DFT results

Calculations on the Mg–Be complex (Mg_Si–Be_Si) in 4H-SiC (4H polytype, charge -1, spin 1/2, on the hexagonal site of Si and the hexagonal site of Si, about C1 symmetry, nucleus: C with 4 Si at 1.88 to 1.91 Å, 2.89 Å from the atom with the most spin) with r²SCAN on HSE06 geometries (remark: may be spin-contaminated; in a test radical the isotropic part was over 25% off the all-electron value) yield an isotropic ¹³C hyperfine coupling a of 20.0 MHz and an axial ¹³C hyperfine coupling b (A∥ = a + 2b) of 10.1 MHz. With DD-PBE0 on HSE06 geometries, we obtain for W on C's site in C [Fd-3m] (charge 0, spin 1, about Td symmetry, nucleus: C with 4 C at 1.54 to 1.56 Å, 2.96 Å from the atom with the most spin, mean of 12 alike) an isotropic ¹³C hyperfine coupling a of 0.36 MHz, an axial ¹³C hyperfine coupling b (A∥ = a + 2b) of 0.65 MHz and a net spin on the atom (in its Voronoi cell) of 0.004 electrons.